Computed values

CuHg2BSe4 in I-42m, (101)-oriented surface by DFT (r2SCAN) => E_surf 0.25 J/m2
PbTi2O6 in Pbcn by DFT (r2SCAN) => E_form -2.53 eV per atom
Mg4ZnSe5 in Cmc2_1 by DFT (r2SCAN) => E_form -1.34 eV per atom
ZnGeTeO6 in P312 by DFT (r2SCAN) => atomic volume 10.8 Å³ per atom
Ni5GeO4(BO3)2 in Pmc2_1, (110)-oriented surface by r2SCAN+U => E_surf 1.11 J/m2
CuPt2S4 in P2/m by HSEsol => net magnetization 0.00 μB/atom
Cu4ZrTe4 in P-43m by DFT (r2SCAN) => E_form -0.38 eV per atom
Ag2BeGeS4 in I-4 by DFT (r2SCAN) => incompressibility 71 GPa
Ni2V4O9 in Cc by r2SCAN+U => shear modulus μ 89 GPa, E-modulus 234 GPa
SrNiSi3 in I4mm by anisotropic Eliashberg theory in r2SCAN => r2SCAN superconducting critical temperature from the anisotropic Eliashberg equations with any spin–orbit coupling (SOC) correction applied 0.9 K
Ba2Ag2Se3 in C2/m by r2SCAN+rVV10 => theoretical bandgap 1.55 eV
Pd2Au3In3 in Pbam by r2SCAN+rVV10 => E_form -0.36 eV per atom